Computed values

G0W0 from HSE06 predicts that monoclinic V2NaO4 [C2/c, monoclinic] has a spin-conserving E_g^dir (G0W0/HSE06) of 2.07 eV, a CBM exchange splitting (G0W0, HSE06 starting point) of 0.43 eV, a QP energy gap E_g from HSE06-based G0W0 of 2.05 eV and a valence band edge spin splitting (HSE06+G0W0) of 2.89 eV.
G0W0 from HSE06 gives 9R-MnBaO3 a spin-conserving E_g^dir (G0W0/HSE06) of 4.18 eV, a CBM exchange splitting (G0W0, HSE06 starting point) of 0.00 eV, a QP energy gap E_g from HSE06-based G0W0 of 4.18 eV and a valence band edge spin splitting (HSE06+G0W0) of 0.00 eV.
G0W0 from HSE06 gives orthorhombic CrAlFeO4 [Imma, orthorhombic] a spin-conserving E_g^dir (G0W0/HSE06) of 3.72 eV, a CBM exchange splitting (G0W0, HSE06 starting point) of 0.24 eV, a QP energy gap E_g from HSE06-based G0W0 of 3.64 eV and a valence band edge spin splitting (HSE06+G0W0) of 1.74 eV.
G0W0 from HSE06 predicts that rhombohedral Ni4ZnO8 [R-3m, rhombohedral] has a spin-conserving E_g^dir (G0W0/HSE06) of 1.65 eV, a CBM exchange splitting (G0W0, HSE06 starting point) of 0.00 eV, a QP energy gap E_g from HSE06-based G0W0 of 1.64 eV and a valence band edge spin splitting (HSE06+G0W0) of 0.00 eV.
G0W0 from HSE06 gives rhombohedral VCaO2 [R-3m, rhombohedral] a spin-conserving E_g^dir (G0W0/HSE06) of 3.80 eV, a CBM exchange splitting (G0W0, HSE06 starting point) of 0.00 eV, a QP energy gap E_g from HSE06-based G0W0 of 3.71 eV and a valence band edge spin splitting (HSE06+G0W0) of 0.00 eV.
G0W0 from HSE06 gives trigonal VMg2O3 [P-3m1, trigonal] a spin-conserving E_g^dir (G0W0/HSE06) of 4.11 eV, a CBM exchange splitting (G0W0, HSE06 starting point) of 0.00 eV, a QP energy gap E_g from HSE06-based G0W0 of 3.85 eV and a valence band edge spin splitting (HSE06+G0W0) of 0.00 eV.
G0W0 from HSE06 gives tetragonal Cr2CuO4 [I4_1/amd, tetragonal] a spin-conserving E_g^dir (G0W0/HSE06) of 2.82 eV, a CBM exchange splitting (G0W0, HSE06 starting point) of 1.60 eV, a QP energy gap E_g from HSE06-based G0W0 of 2.69 eV and a valence band edge spin splitting (HSE06+G0W0) of 1.15 eV.
G0W0 from HSE06 predicts that CuMnVO4 [Cmcm] has a spin-conserving E_g^dir (G0W0/HSE06) of 2.60 eV, a CBM exchange splitting (G0W0, HSE06 starting point) of 0.00 eV, a QP energy gap E_g from HSE06-based G0W0 of 2.46 eV and a valence band edge spin splitting (HSE06+G0W0) of 0.00 eV.
G0W0 from HSE06 predicts that triclinic V2Si2O7 [P-1, triclinic] has a spin-conserving E_g^dir (G0W0/HSE06) of 4.24 eV, a CBM exchange splitting (G0W0, HSE06 starting point) of 0.00 eV, a QP energy gap E_g from HSE06-based G0W0 of 4.23 eV and a valence band edge spin splitting (HSE06+G0W0) of 0.00 eV.
G0W0 from HSE06 predicts that pyrophanite (MnTiO3) [R-3] has a spin-conserving E_g^dir (G0W0/HSE06) of 4.25 eV, a CBM exchange splitting (G0W0, HSE06 starting point) of 0.00 eV, a QP energy gap E_g from HSE06-based G0W0 of 4.19 eV and a valence band edge spin splitting (HSE06+G0W0) of 0.00 eV.